Simulation summary

compound & symmetry & functional & result \\
\hline
tetragonal ZnTi5Sb2 & #140 & r2SCAN+SOC & near-Fermi-level density of states (DOS, window half-width ≈ 0.4 eV) 0.896 states/eV per atom \\
orthorhombic Zr3N2 & #71 & PBEsol & near-Fermi-level density of states (DOS, window half-width ≈ 0.4 eV) 0.433 states/eV per atom; Voigt–Reuss–Hill shear modulus 112.5 GPa; VRH-averaged elastic modulus E 283.1 GPa; Poisson's ratio (Voigt–Reuss–Hill average) 0.258; polycrystalline P-wave velocity 7.015 km/s; transverse sound velocity vt of the polycrystalline aggregate 4.009 km/s \\